First-principles data

- a free-standing (10-10) film of 8 cation layers cut from α (corundum, R-3c) Al2O3, indexed on a 4.8 × 4.8 × 13.0 Å cell, 2×1 cell, bare, doped with 2 Mg for Al and 1 O vacancy per 123 Å² cell, dopants in the middle layers: r2SCAN+rVV10 (remark: not checked against measurements) solution energy (taking up rock-salt MgO and giving off corundum) 0.709 eV per Mg, magnitude of the change on doping in the vacuum-level step 0.08 eV
- substrate-free HfO2 film 6 cation layers thick, cut parallel to the (101) plane of the tetragonal P42/nmc crystal, Mg in the cation layer nearest the surface, 1 Mg-for-Hf substitution and 1 missing O per 45 Å² cell, nothing adsorbed, axes of the 3.6 × 3.6 × 5.2 Å cell: r2SCAN on r2SCAN+rVV10 geometries (remark: not checked against measurements; includes the doped film's leaving its phase) solution energy (taking up rock-salt MgO and giving off monoclinic HfO2) -1.1 eV per Mg, change on doping in the vacuum-level step (face near the dopants minus far face) 2.03 eV